{"compound": "Si-I", "system": "Al–vacancy complex (AlSi–VSi), charge -2, spin 1/2, about C2h symmetry, nucleus: Si with 3 Si at 2.35 to 2.41 Å and 1 Al at 2.70 Å, 3.62 Å from the atom with the most spin, mean of 2 alike", "method": "DD-PBE0 on HSE06 geometries", "atomic spin population (Voronoi partitioning) [electrons]": 0.000}